Simulation summary

At the HSE level, UO2 (space group #225) shows a magnetization M of 0.00 μ_B/atom.
According to r²SCAN, VWP2 (space group #194) has a density of 8.89 g/cm³, a formation energy ΔE_cp relative to the most competing phases of -34 meV atom⁻¹, an atomization energy per atom of 5.56 eV per atom and a N(E_F) of 0.56 per eV per atom.
According to r2SCAN+U+rVV10, MgThI5Br (space group #1) has a mean atomic volume of 43.5 Å^3/atom.
According to r²SCAN, ScMoF6 (space group Fm-3m) has a largest atomic magnetic moment of 1.71 Bohr magnetons, a magnetization of 0.00 T and an energy change from FM to the most stable non-FM ordering of -6 meV per magnetic atom.
At the r²SCAN level, Y2Ir3Si5 (space group #72) shows an E_f of -1.05 eV per atom.
At the GGA-PBE level, TbZn2 (space group #74) shows an E_f of -0.40 eV per atom.
At the r²SCAN level, ordered W0.5Mo0.5Ni2Ir (space group #123) shows a magnetization M of 0.00 μ_B/atom.
According to r2SCAN+rVV10, CsSb2F11 (space group P21/c) has an E_f of -2.68 eV per atom.
At the r2SCAN+D4 level, WOF4 (space group #2) shows a calculated bandgap of 4.90 eV.
According to r2SCAN+rVV10, vacancy-ordered double perovskite Cs2HfCl6 has an E_f of -2.41 eV per atom.
At the GGA-PBE level, TbTm2NbO7 (space group #8) (remark: 4f levels left out) shows a calculated smallest direct gap of 2.89 eV.
At the r2SCAN+rVV10 level, 1T-Lu2CCl2 (space group #164) shows a mean atomic volume of 20.1 Å^3/atom.
At the r2SCAN+U+rVV10 fit to orders, Monte Carlo level, Cs3Mo2Cl9 (space group #164) (transition: Néel) shows a Néel point from a spin-model fit to magnetic orders of 52 K.
At the r²SCAN level, trirutile Fe2TeO6 shows a magnetization M of 0.00 μ_B/atom.
According to r²SCAN, Mn5Fe6Cu3 (space group #99) has a density of 7.42 g/cm³, an atomization energy per atom of 3.87 eV per atom and a N(E_F) of 0.58 per eV per atom.
At the diffusion Monte Carlo on cohesion (with LDA's fixed nodes) level, KCuF4 (space group #12) shows a cohesive energy E_coh from diffusion quantum Monte Carlo of 3.16 eV per atom.
At the r2SCAN+rVV10 level, AgBaLaTe3 (space group Cmcm) shows a mean atomic volume of 34.1 Å^3/atom.
At the r²SCAN level, SnBr2 (space group #15) shows a mean atomic volume of 42.2 Å^3/atom.
According to r²SCAN, NdAg6As (space group #63) (no spin) has an E_f of -0.34 eV per atom.
At the r2SCAN+rVV10 level, RbBaInThTe5 (space group Cmc21) shows a bulk modulus of 23 GPa.
At the HSE level, Li2ZnSiO4 (space group Pmn21) shows a calculated smallest direct gap of 5.87 eV, a density of 3.51 g/cm³ and a formation energy ΔE_cp relative to the most competing phases of -38 meV atom⁻¹.
At the GGA-PBE level, CoAsTe (space group #31) shows a magnetization M of 0.00 μ_B/atom.
At the r2SCANh level, Na2TiTeO6 (space group #146) shows a mean atomic volume of 12.2 Å^3/atom.
According to r²SCAN, BaTa2O3(AsO4)2 (space group #166) has an E_f of -2.44 eV per atom.
According to r²SCAN, Ti3Mo (space group #71) has a density of 5.98 g/cm³, a formation energy ΔE_cp relative to the most competing phases of 12 meV atom⁻¹, an atomization energy per atom of 4.97 eV per atom and a N(E_F) of 1.21 per eV per atom.
At the r²SCAN level, BaInO2Cl (space group #99) shows a mean atomic volume of 21.3 Å^3/atom.
According to r²SCAN, Cs2NiTe2 (space group #2) has a magnetization M of 0.00 μ_B/atom.
At the r2SCAN+U+rVV10 level, KCoCl3 (space group #62) shows an E_f of -1.53 eV per atom.
According to HSE, cubic perovskite CsHgF3 has a calculated smallest direct gap of 4.85 eV.
At the r²SCAN level, Li2SrRu2O7 (space group #139) shows a largest atomic magnetic moment of 1.28 Bohr magnetons, a magnetization of 0.00 T and an energy change from FM to the most stable non-FM ordering of -190 meV per magnetic atom.
According to r²SCAN, Sr2CoO4 (space group #4) has a calculated smallest direct gap of 1.44 eV.
According to r²SCAN, Ag3BiS3 (space group #161) has a calculated bandgap of 1.12 eV.